DFT results

With r2SCAN+rVV10, we obtain for polar orthorhombic (Pca21) ZrO2 with Ce on 6.25% of the cation sites ((111) film at 0% biaxial strain, one quasi-random Zr30Ce2O64 cell) (remark: not checked against measurements) a lattice constant a of 5.285 Å, a lattice constant b of 5.092 Å and a lattice constant c of 5.114 Å. With DD-PBE0 on r2SCAN geometries, we obtain for an additional aluminum atom in the amorphous CaMgSi2O6 matrix (charge state +3, EF at midgap, averaged over the lowest-energy site of each cell) (remark: not checked against measurements; a learned potential made the glass) a solution energy (against a free Al atom) of -7.22 eV. Calculations on an O atom (bonded to 1 In, 1 Ga and 2 Zn at 1.81 to 2.16 Å) in amorphous In-Ga-Zn oxide (In:Ga:Zn = 1:1:2) (defect-free, quenched sample 3) with LAK on r2SCAN geometries (remark: such values missed their lab check; a learned potential made the glass) yield a quadrupole coupling C_Q of ¹⁷O of -1.58 MHz. With scalar-relativistic r2SCAN, we obtain for an isolated pair of neutral Li and Se atoms (lowest electronic state found, relative to the separate atoms) (remark: not checked against measurements) an interaction energy (0.1 Å apart) of 7176.5 eV, an interaction energy (0.125 Å apart) of 4988.9 eV, an interaction energy (0.15 Å apart) of 3616.8 eV, an interaction energy (0.2 Å apart) of 2060.6 eV, an interaction energy (0.25 Å apart) of 1278.5 eV and an interaction energy (0.3 Å apart) of 853.0 eV. With r2SCAN+rVV10, we obtain for one NH3 molecule in OSG network (SiCOH) of composition Si27C18O45H54 with 1.5 silicon atoms per CH3 group (single-cell bottleneck, center-to-nearest-atom distance 1.74 Å in the pristine glass, closest gas–glass approach 2.08 Å between H and H) (remark: not checked against measurements; the glass is a bond-switching model; a lower path may be missing; the top is approximate, as no saddle converged) a barrier to permeation (highest point of the easiest path through the glass, relative to the free gas) of 0.10 eV, a barrier to diffusion (highest point of the easiest path through the glass, relative to the lowest site) of 0.62 eV and a zero-point correction to the barrier to permeation of 0.07 eV. Calculations on the reaction N2H4* + O* → NH2NH* + OH* on Mo(110) precovered with 10.7 O per nm² (1.12 nm² surface supercell) with harmonic transition-state theory on r2SCAN+rVV10//rev-vdW-DF2 (remark: the same calculation in rev-vdW-DF2 missed its lab check on clean surfaces' barriers; the layer has a lower arrangement that the search missed; the layer rearranges into a higher form than its reference, and a lower one may exist) yield a log10 of the forward rate constant in s⁻¹ (200 °C, per site at unit coverages) of -0.3, a log10 of the forward rate constant in s⁻¹ (300 °C, per site at unit coverages) of 1.9, a log10 of the forward rate constant in s⁻¹ (400 °C, per site at unit coverages) of 3.5 and a log10 of the backward rate constant in s⁻¹ (300 °C, per site at unit coverages) of -0.7. With r2SCAN + T-matrix and Boltzmann transport, we obtain for an As-for-B substitution (As(B)) in zinc-blende BN (charge state 0, 1×10²⁰ defects per cm³) (remark: this method missed its lab check) a lattice thermal conductivity at 300 K (free paths limited by boundaries to 20 nm) of 49.2 W/(m K), a lattice thermal conductivity at 300 K (free paths limited by boundaries to 100 nm) of 101 W/(m K) and a lattice thermal conductivity at 300 K (free paths limited by boundaries to 1000 nm) of 154 W/(m K). With ωB97M-V//r2SCAN+rVV10, we obtain for imidazole adsorbed on amorphous Si3N4 surface with 4.3 NH2 nm⁻² and 4.3 NH nm⁻² (1.16 nm² surface unit cell) (remark: not checked against measurements; one patch of a glass that a learned potential made; the slab has a lower form) a molecular adsorption energy (negative if bound) of -0.96 eV. Calculations on Cs adatom on free-standing h-BN monolayer containing a four-atom nanopore (one N and its three nearest neighbours) with O in place of its 6 rim atoms (adsorption configuration, supercell of 68 atoms excluding the adatom) with r2SCAN+rVV10 yield a highest filled level relative to the vacuum (on the atom's side) of -2.14 eV and a lowest empty level relative to the vacuum (on the atom's side) of -1.71 eV. Calculations on the reaction [C6H6N]* + RuCp2 → C5H5* + [C6H6N]Ru(C5H5) (RuCp2 = bis(cyclopentadienyl)ruthenium) at a full inhibitor layer of aniline (bound by aniline → C6H6N* + ½ H2; 4.5 per nm²) on bare TiN(100) (1.78 nm² cell, gas at 10 Pa) with transition-state theory on optB88-vdW//r2SCAN+rVV10 (remark: not checked against measurements; from a constrained structure, not a true saddle; its electronic state is in doubt; the final products' energy is unknown; with estimated vibrations) yield a log10 of the net rate per site in s⁻¹, ignoring competing reactions (150 °C) of -50.8, a log10 of the net rate per site in s⁻¹, ignoring competing reactions (250 °C) of -41.0 and a log10 of the net rate per site in s⁻¹, ignoring competing reactions (350 °C) of -34.4. Calculations on an In atom (with a share of the trapped electrons; neighbours O at 2.14, 2.15, 2.19, 2.25 and 2.41 Å; nearest metal In at 2.85 Å; 1.7 Å from the defect) at an O vacancy (charge 0; the missing O was bonded to 2 In, 1 Ga and 1 Zn; nearest metals In at 1.5 Å, In at 1.7 Å, Ga at 2.3 Å, Zn at 2.9 Å and Ga at 3.4 Å) in In-Ga-Zn oxide (amorphous, 3:1:2 metal atomic ratio) with LAK ΔSCF on r2SCAN geometries (remark: not checked against measurements; a learned potential made the glass; includes a lasting rearrangement of the glass) yield a core-level In 3d binding-energy shift (relative to its element's mean in the defect-free film) of -0.33 eV. With PBE0-D3(BJ)/SMD//B3LYP-D4, we obtain for Si–O bond cleavage in SiH(OH)2–OSiH3 (HSQ cluster model) by OH⁻ in aqueous solution (associative attack at 1 molar etchant, with 3 more water molecules included explicitly) (remark: this method missed its lab check; the change with temperature is unreliable) a log10 of the Eyring rate per bond in s⁻¹ (80 °C, 1 mol/L of etchant) of 4.5. Calculations on Pd on Al's site in wurtzite AlN (space group P63mc) (in its lowest form at each charge) with HSE06 (remark: not checked against measurements) yield a transition level above the valence band top at a hydrostatic volume change of -1.5% (0/-1) of 2.545 eV, a transition level above the valence band top at a hydrostatic volume change of +1.5% (0/-1) of 2.491 eV, a transition level above the valence band top at +2% biaxial strain in the (001) plane (0/-1) of 2.197 eV, a transition level above the valence band top at -1% strain under uniaxial stress along [100] in the most favourable orientation (0/-1) of 2.549 eV and a transition level above the valence band top at +1% strain under uniaxial stress along [100] in the most favourable orientation (0/-1) of 2.426 eV. Calculations on an Al-for-Dy substitution (Al(Dy)) in C-type Dy2O3 (8a site, 6-fold coordinated by O, average neighbour distance 2.28 Å, at the chemical potentials giving the lowest formation energy, μ_Al = -6.92 eV and μ_Dy = -7.83 eV referenced to the elements) with r2SCAN with HSE06 band edges (remark: the guest's 4f shell is frozen; not checked against measurements) yield a formation energy with Fermi level at valence band top (charge +3) of -0.03 eV, a formation energy with Fermi level at valence band top (charge +2) of 0.41 eV, a formation energy with Fermi level at valence band top (charge 0) of 1.78 eV, a formation energy with Fermi level at valence band top (charge -2) of 12.89 eV and a formation energy with Fermi level in mid gap of 1.78 eV. Calculations on an O vacancy (charge +1; the missing O was bonded to 3 Ga and 1 Zn; nearest metals Ga at 1.6 Å, Zn at 2.2 Å, Ga at 2.5 Å, Ga at 2.5 Å and Ga at 3.2 Å) in amorphous Ga-Zn oxide (Ga:Zn = 5:1) with LAK on r2SCAN geometries (remark: not checked against measurements; a learned potential made the glass; this form is never the stable one in HSE06) yield a standard deviation of the whole ESR pattern from In, Ga and H hyperfine splittings of 141.2 mT, a standard deviation of the whole ESR pattern from In, Ga and H hyperfine splittings (without the nucleus that adds most) of 5.8 mT and a participation ratio of the spin (as a share of a cell of about 170 atoms) of 0.025. Calculations on CH3CH(CH3)OH adsorbed on the Ru(0001) surface with 1.9 preadsorbed EtCp ligands per nm² (1.59 nm² surface supercell) with r2SCAN+rVV10//rev-vdW-DF2 (remark: the same calculation in rev-vdW-DF2 missed its lab check on clean surfaces) yield an adsorption energy (negative if bound) of -0.92 eV.